- KCuTe (11-20) surface (P6_3/mmc), 11.0 Å thick film: mBEEF calculated smallest direct gap 1.558 eV
- CsIBr2 (11-20) surface (R-3m), 16.1 Å thick film: hybrid DFT (HSE06) calculated smallest direct gap 3.100 eV
- imiterite (Ag2HgS2) (P21/c), (010) surface, 11.8 Å film: DFT (r2SCAN) calculated smallest direct gap 0.926 eV
- CsRbCaCl4 (100) surface (I4mm), 8.0 Å thick film: hybrid DFT (HSE06) calculated smallest direct gap 5.667 eV
- PtTe, (101) film, about 14 Å thick, with Se for the outermost Te: SOGGA (remark: doubtful: the gap is so narrow that the bands may be crossed or inverted) calculated smallest direct gap 0.582 eV
- Sc2In2GaN5 (C2/m): HSE12+SOC calculated smallest direct gap 3.082 eV
- AgNO3 (001) surface (P2_12_12), 20.4 Å thick film: HSEsol calculated smallest direct gap 3.906 eV
- YSeF (P6_3/mmc): hybrid DFT (HSE06) calculated smallest direct gap 2.676 eV
- TiCl2 (R3m), two-dimensional structure, 2 layers thick: r2SCAN+rVV10 calculated smallest direct gap 1.222 eV
- ordered Rb0.8K0.2F (I4/mmm): DFT (r2SCAN) calculated smallest direct gap 6.474 eV
- CdHgZnSe3 (010) surface (Cm), 8.4 Å thick film: hybrid DFT (HSE06) calculated smallest direct gap 1.979 eV
- ordered CdS0.4Se0.6 (C2): DFT (PBEsol) calculated smallest direct gap 0.663 eV
- CoPS (Pmn2_1): HISS calculated smallest direct gap 2.413 eV
- La2PbI2 (P-3m1), sheet, 1 layer: r2SCAN+rVV10 calculated smallest direct gap 0.653 eV
- PtSnS (100) surface (Pca2_1), 9.2 Å thick film: hybrid DFT (HSE06) (remark: doubtful: the k-points may have missed a band edge, or a crossing of bands) calculated smallest direct gap 0.787 eV
- PdTl2F6 (110) surface (Fm-3m), 12.1 Å thick film: HSE03 calculated smallest direct gap 3.538 eV
- Cd4ZnS3Se2 (Cm), (010) surface, 6.2 Å film: vdW-DF-cx calculated smallest direct gap 1.896 eV
- K2TiBr4I2 (001) surface (C2/m), 18.7 Å thick film: HSE12 calculated smallest direct gap 2.804 eV
- Ca2LaBiO6 (11-20) surface (R-3), 9.0 Å thick film: HISS+SOC calculated smallest direct gap 3.759 eV
- PbSbO2I, thin (110)-oriented layer, ~11 Å thick, indexed on the ordered crystal's axes, outermost I replaced by Cl: DFT (r2SCAN) calculated smallest direct gap 2.845 eV
- SrGa2Si2 (11-20) surface (P-3m1), 4.2 Å thick film: DFT-LDA calculated smallest direct gap 0.726 eV
- MgCdSSe (P3m1), (11-20) surface, 6.3 Å film: hybrid DFT (HSE06) calculated smallest direct gap 3.348 eV
- K2UO4 (I4/mmm): HSE12 calculated smallest direct gap 4.782 eV
- K2PdF4 (110) surface (C2/m), 5.0 Å thick film: hybrid DFT (HSE06) calculated smallest direct gap 4.302 eV